Simulation summary

Compound  Symmetry  System  Method  Remark  Result
β-Si3N4  P63/m, No. 176  Al–O defect pair (Al(Si)–O(i)), charge 0, spin 1/2, about C1 symmetry, nucleus: N with 2 Si at 1.73 to 1.74 Å and 1 Al at 1.84 Å, 2.33 Å from the atom with the most spin  r2SCAN on HSE06 geometries  in a test radical the isotropic part was over 25% off the all-electron value  ¹⁴N isotropic hyperfine coupling constant 27.3 MHz; ¹⁴N anisotropic hyperfine constant b (A∥ = a + 2b) 19.8 MHz
wurtzite GaN  P63mc, No. 186  Li at the Ga position, charge -1, spin 1/2, about C3v symmetry, nucleus: N with 3 Ga at 1.88 to 1.90 Å and 1 Li at 1.96 Å, 3.44 Å from the atom with the most spin, mean of 3 alike  PBEsol on HSE06 geometries  -  ¹⁴N isotropic hyperfine coupling constant 1.94 MHz; ¹⁴N anisotropic hyperfine constant b (A∥ = a + 2b) 2.37 MHz; quadrupolar coupling constant C_Q for nitrogen-14 -1.89 MHz; integrated spin magnetization in the atom's Voronoi volume 0.047 electrons